Q: What does r2SCAN+rVV10 give for Bi3O4Cl in C2/c?
A: The calculated smallest direct band-gap energy E_g,dir is 2.98 eV.

Q: What does HSE06 give for cubic perovskite YbCsF3?
A: The calculated smallest direct band-gap energy E_g,dir is 1.84 eV.

Experiment gives AlSeBr (monoclinic, P21/m) a density of 2.98 g/cm³.
Q: What does HSE06+D3 give for AlSeBr in Pnma?
A: The calculated smallest direct band-gap energy E_g,dir is 4.00 eV, the theoretical density is 3.84 g/cm^3 and the energy above the lowest-energy combination of other phases is 4 meV atom⁻¹.

Q: What does HSE06 give for In2Sr3P4 in Pnnm?
A: The calculated smallest direct band-gap energy E_g,dir is 1.31 eV.

Task: estimate the HSE06 result for Cd2AgNa2O2F3 in P4/nmm.
Answer: calculated smallest direct band-gap energy E_g,dir 2.81 eV

Q: What does HSE06 give for Tm4O5Te in P-3m1 (remark: 4f levels left out)?
A: The calculated smallest direct band-gap energy E_g,dir is 1.17 eV.

Task: estimate the HSE06 result for Tl2Cd2Pt3S6 in R-3m.
Answer: calculated smallest direct band-gap energy E_g,dir 1.60 eV

Q: What does HSE06 give for double perovskite BiYBa2O6?
A: The calculated smallest direct band-gap energy E_g,dir is 3.94 eV.

Task: estimate the HSE06 result for VCu2TlS4 in P2.
Answer: calculated smallest direct band-gap energy E_g,dir 2.27 eV

Experiment gives HgSe (F-43m) a band gap of 0.0 eV (zero-gap material).
Q: What does HSE06 give for cinnabar-type HgSe in P3121?
A: The calculated smallest direct band-gap energy E_g,dir is 1.33 eV.

Q: What does HSE06 give for CsCuC2 in P42/mmc?
A: The calculated smallest direct band-gap energy E_g,dir is 2.82 eV.

Q: What does r2SCAN give for BaTe2O7 in Imma?
A: The calculated smallest direct band-gap energy E_g,dir is 1.15 eV.

Q: What does r2SCAN give for GaNi3NaO5 in P2_1/m?
A: The calculated smallest direct band-gap energy E_g,dir is 2.19 eV.

Q: What does HSE06 give for ZnHgTl2F6 in R-3?
A: The calculated smallest direct band-gap energy E_g,dir is 4.68 eV, the theoretical density is 7.98 g/cm^3 and the energy above the lowest-energy combination of other phases is 10 meV atom⁻¹.

In the lab, AlCuS2 (I-42d) shows a band gap of 3.46 eV (chalcopyrite) and a density of 3.45 g/cm³.
Task: estimate the HSEsol result for chalcopyrite AlCuS2 in I-42d.
Answer: calculated smallest direct band-gap energy E_g,dir 3.07 eV, theoretical density 3.54 g/cm^3 and energy above the lowest-energy combination of other phases -79 meV atom⁻¹

Q: What does HSE06 give for GaCuI4 in P-42c?
A: The calculated smallest direct band-gap energy E_g,dir is 2.73 eV.